Computed values

PBEsol, on the structure from HSE06, of the electrons alone, at long wavelengths run on pyrophanite (manganese titanate) [R-3] finished: refractive index calculated with the PBEsol functional = 2.785, Δn (PBEsol) = 0.142 [observed: refractive index = 2.481 (pyrophanite, at 589 nm, in the basal plane), size of the birefringence = 0.27 (pyrophanite, at 589 nm)]